DFT results

r2SCAN meta-GGA run on Ag-doped Σ11 (113)[1-10] symmetric tilt grain boundary in fcc Ir, one solute atom per 0.86 nm² (remark: this method missed its lab check) finished: segregation energy from a substitutional site in bulk Ir (negative if bound) (most stable site) = -0.44 eV